First-principles data

We ran PET-OMat-S (machine-learned potential) on CoNiGeSi in No. 11 and found that its lowest zone-center optical phonon frequency (negative if imaginary) is 124.0 cm⁻¹.

When Pb4SnSeTe4 in No. 160 is calculated with PET-OMAD-S (machine-learned potential), the lowest zone-center optical phonon frequency (negative if imaginary) is 31.21 cm⁻¹.

We ran PBEsol on SnGe2N4 in No. 11 and found that its lowest zone-center optical phonon frequency (negative if imaginary) is 76.31 cm⁻¹.

We ran MACE-MPA-0 (machine-learned potential) on Zr6CN5 in No. 65 and found that its lowest zone-center optical phonon frequency (negative if imaginary) is 135.4 cm⁻¹.

When Ti5VN6 in No. 12 is calculated with PET-OMat-S (machine-learned potential), the lowest zone-center optical phonon frequency (negative if imaginary) is 92.10 cm⁻¹.

We ran SevenNet-0 (machine-learned potential) on Ag2CuSn in No. 31 and found that its lowest zone-center optical phonon frequency (negative if imaginary) is 55.22 cm⁻¹.

We ran PET-OMat-S (machine-learned potential) on Ti2GaAl in Pmmm and found that its lowest zone-center optical phonon frequency (negative if imaginary) is 135.2 cm⁻¹.

We ran PET-MAD-S 1.6 (machine-learned potential) on Pt6STe5 in Cm and found that its lowest zone-center optical phonon frequency (negative if imaginary) is 70.02 cm⁻¹.

When MnCoPdNi in No. 25 is calculated with MACE-MPA-0 (machine-learned potential), the lowest zone-center optical phonon frequency (negative if imaginary) is 124.2 cm⁻¹.

We ran PET-OMat-S (machine-learned potential) on CoNi2Cu in No. 99 and found that its lowest zone-center optical phonon frequency (negative if imaginary) is 138.3 cm⁻¹.

We ran Stillinger-Weber (force field) on Cd2HgSeTe2 in No. 44 and found that its lowest zone-center optical phonon frequency (negative if imaginary) is 54.88 cm⁻¹.

We ran PBE+D3(BJ) on Cd2HgCl6 in No. 12 and found that its lowest zone-center optical phonon frequency (negative if imaginary) is 29.39 cm⁻¹.

When Li5Bi in No. 155 is calculated with SevenNet-l3i5 (machine-learned potential), the lowest zone-center optical phonon frequency (negative if imaginary) is 110.2 cm⁻¹.

We ran PBE on Cu2ClI in Pmc21 and found that its lowest zone-center optical phonon frequency (negative if imaginary) is 29.33 cm⁻¹.

When Sn4GeS3Te2 in No. 160 is calculated with PBEsol, the lowest zone-center optical phonon frequency (negative if imaginary) is 34.22 cm⁻¹.

We ran EAM (force field) on Fe2Ni3 in No. 71 and found that its lowest zone-center optical phonon frequency (negative if imaginary) is 65.08 cm⁻¹.

When Mg3ZnSe4 in R-3m is calculated with PBEsol, the lowest zone-center optical phonon frequency (negative if imaginary) is 52.19 cm⁻¹.

When Li2VAlO4 in Pmmn is calculated with PET-OMat-S (machine-learned potential), the lowest zone-center optical phonon frequency (negative if imaginary) is 103.3 cm⁻¹.

We ran MACE-MPA-0 (machine-learned potential) on SnIrO4 in No. 109 and found that its lowest zone-center optical phonon frequency (negative if imaginary) is 100.2 cm⁻¹.

When Bi2Sb2SeTe5 in No. 8 is calculated with SevenNet-l3i5+D3(BJ) (machine-learned potential), the lowest zone-center optical phonon frequency (negative if imaginary) is 32.17 cm⁻¹.

When TaSiC2 in P63mc is calculated with PET-OMat-S (machine-learned potential), the lowest zone-center optical phonon frequency (negative if imaginary) is 60.15 cm⁻¹.

We ran PET-OMAD-S (machine-learned potential) on Hg2AsI in No. 160 and found that its lowest zone-center optical phonon frequency (negative if imaginary) is 21.18 cm⁻¹.

We ran PBE on Hf3CN2 in No. 139 and found that its lowest zone-center optical phonon frequency (negative if imaginary) is 126.1 cm⁻¹.

When IrPtSi2 in P21/m is calculated with SevenNet-0 (machine-learned potential), the lowest zone-center optical phonon frequency (negative if imaginary) is 29.25 cm⁻¹.